Simulation summary

| Crystal | Symmetry | Theory | Result |
|---|---|---|---|
| wurtzite-stannite Cu2HgGeS4 | - | r²SCAN | mean onsite force constant of the copper atoms 61 N/m; mean onsite force constant of the mercury atoms 66 N/m; mean onsite force constant of the germanium atoms 227 N/m; mean onsite force constant of the sulfur atoms 144 N/m |
| Th6Mg23 | Fm-3m | r²SCAN | mean onsite force constant of the thorium atoms 65 N/m; mean onsite force constant of the magnesium atoms 60 N/m |